Calculated properties

[HSE06] tetragonal rutile SnO2, Au(Sn), charge -1, spin 1, about D2h symmetry, nucleus: Sn with 6 O at 2.02 to 2.07 Å, 3.72 Å from the atom with the most spin, mean of 4 alike (remark: the ground state is unsure; the isotropic part lacks core polarization): smallest-magnitude principal value of the ¹¹⁹Sn hyperfine tensor = -13.5 MHz, A(¹¹⁹Sn) principal value (middle in magnitude) = -14.5 MHz, largest-magnitude ¹¹⁹Sn A-tensor principal component = -22.2 MHz
[HSE06] diamond cubic Si in Fd-3m, Sn on Si's site next to interstitial Co, charge +1, spin 1, about C2v symmetry, nucleus: Sn with 4 Si at 2.52 to 2.57 Å and 1 Co at 2.85 Å, part of the defect, 2.85 Å from the atom with the most spin (remark: rough, as it's sensitive to the k-mesh; the isotropic part lacks core polarization): smallest-magnitude principal value of the ¹¹⁹Sn hyperfine tensor = -35.9 MHz, A(¹¹⁹Sn) principal value (middle in magnitude) = -37.4 MHz, largest-magnitude ¹¹⁹Sn A-tensor principal component = -46.6 MHz